Calculated properties

ωB97X-D3(BJ) run on the gas-phase ligand exchange CoCp2 + AlH3 → CoHCp + AlH2Cp finished: Co-H distance (new bond in the first product) = 1.57 Å, Co-H Mayer bond order (new bond in the first product) = 0.98, Hirshfeld charge on the Co in the first product = 0.26 e, Al-C distance (new bond in the second product) = 2.23 Å, Al-C Mayer bond order (new bond in the second product) = 1.88, Hirshfeld charge on the Al in the second product = 0.40 e
ωB97X-D3(BJ) run on gaseous CoH(CO)4⁺, doublet, cation of: tetracarbonylhydridocobalt finished: Co-H distance = 1.468 Å, shortest Co-C distance (center to ligand) = 1.879 Å, longest Co-C distance (center to ligand) = 1.982 Å, smallest C-Co-C angle = 97 degrees, largest C-Co-C angle = 152 degrees, smallest C-Co-H angle = 79 degrees
PBE0-D3(BJ) run on gaseous CoHCl finished: Co-H distance (centre to ligand) = 1.561 Å, Co-Cl distance (centre to ligand) = 2.139 Å, intrinsic atomic orbital charge on the central Co = 1.13 e, Bader charge on the central Co = 1.05 e
ωB97X-D3(BJ) run on gas-phase ligand exchange between CoCl2 and BH3 to form CoHCl and BH2Cl finished: Co-H distance (new bond in the first product) = 1.57 Å, Co-H Mayer bond order (new bond in the first product) = 0.96, Hirshfeld charge on the Co in the first product = 0.47 e